Calculated properties

Al3 Hf2 [P4/m] by r2SCAN → elastic constant C11 212 GPa, elastic constant C12 66.0 GPa, elastic constant C13 72.9 GPa, elastic constant C33 183 GPa, elastic constant C44 110 GPa, elastic constant C66 71.7 GPa
Li9Al4 [C2/m] by r2SCAN → elastic constant C44 48.1 GPa, elastic constant C55 33.7 GPa, elastic constant C66 11.3 GPa, elastic constant C15 3.4 GPa, elastic constant C25 5.4 GPa, elastic constant C35 -9.8 GPa